Computed values

MgCdZn3S5 (R3m), -2% uniaxial strain along [1-100] by HSE -> calculated smallest direct gap 2.823 eV